| formula | case | method | remark | result |
|---|---|---|---|---|
| clean In₂O₃(111) surface of the bixbyite phase | ligand transfer O* + BBr3 → O-BBr2* + Br*, which hands Br to a top In atom (originally bonded to 5 O), in-plane supercell area: 1.78 nm2 | r²SCAN+rVV10 | the saddle covers only a later part of the step | zero-point energy correction to the activation barrier, relative to the adsorbed state 0.00 eV; zero-point correction to the apparent activation barrier, measured from the separated reactants 0.03 eV |
| bare α-quartz SiO2(0001), closed by siloxane bridges | reaction H2S → SH* + H* (dissociative adsorption), 1.44 nm² cell | r²SCAN+rVV10 | the saddle covers only part of the step; the saddle may be that of another motion | zero-point correction to the barrier height measured from the adsorbed reactants 0.08 eV; zero-point energy of the transition state relative to that of the isolated reactants 0.11 eV |